| Compound | System | Method | Remark | Harmonic wavenumber [cm^-1] |
|---|---|---|---|---|
| amorphous SiO2 with 4.1 OH per nm² | band of the antisymmetric C-H stretch of CH2 bonded to C and Si (mixed with the C-H stretch of CH2 bonded to two C; one mode per cell) at the reacting site before the step O-H* + O-Si(nPr)Cl2* → (O)2Si(nPr)Cl* + HCl (earlier: Si(nPr)Cl3 binds at O-H and loses Cl as HCl), 1.5 nm² cell | rev-vdW-DF2 | such values missed their lab check in r2SCAN+rVV10; one small patch, and a learned potential made the glass | 2956 |